Calculated properties

[r2SCAN+rVV10] rhombohedral BaNiF6(10-10) covered by monoclinic ScTaO4(010): work of separation = 0.60 J/m², shortest distance across = 2.23 Å, interface dipole = 0.30 eV